{"compound": "ThGe2", "space_group": "P6/mmm", "system": "(21-30) facet", "method": "r2SCAN+rVV10", "remark": "perhaps lowered by a distortion", "surface energy [J/m²]": 0.8}
{"compound": "BaLa2Cu6", "space_group": "P6/mmm", "system": "(0001) facet, alternate slab termination", "method": "r2SCAN", "surface energy [J/m²]": 0.8}
{"compound": "CdSnCl6", "space_group": "R-3", "system": "(0001) facet, alternate slab termination", "method": "r2SCAN+rVV10", "remark": "may be polar", "surface energy [J/m²]": 0.7}
{"compound": "CuMo2N3", "space_group": "P-6m2", "system": "(0001) facet", "method": "r2SCAN+rVV10", "surface energy [J/m²]": 2.7}
{"compound": "KPtGe3", "space_group": "I4mm", "system": "(101) surface", "method": "r2SCAN+rVV10", "surface energy [J/m²]": 0.8}
{"compound": "argutite (GeO2)", "system": "(210) facet", "method": "r2SCAN+rVV10", "surface energy [J/m²]": 1.7}
{"compound": "Pd3AuH2", "space_group": "Cmmm", "system": "(130) facet", "method": "r2SCAN+rVV10", "surface energy [J/m²]": 1.4}
{"compound": "NiAs-type ScTe", "space_group": "P63/mmc", "system": "(10-11) surface", "method": "r2SCAN+rVV10", "surface energy [J/m²]": 1.0}